Computed values

interstitial F in the subsurface region of the Si-terminated C49 TiSi2(021) surface, axes a < c < b, the most weakly bound atom of an adsorbed layer of 9.8 F atoms/nm² (8 per cell), with the others left on the surface, most stable site 2.37 to 4.73 Å deep | r2SCAN+rVV10 on rescaled rev-vdW-DF2 geometries (remark: the same calculation in rev-vdW-DF2 missed its lab check on pure metals; the real surface would probably be partly covered by its own adatoms) | E − E(F on surface): 3.66 eV